Calculations on Ru(PhEt) adsorbed on Ru(10-15) (PhEt: ethylbenzene) with RPBE//rev-vdW-DF2 (remark: the same calculation in rev-vdW-DF2 missed its lab check) yield a formation energy w.r.t. Ru(s) + CH4(g) + H2(g) of 7.93 eV.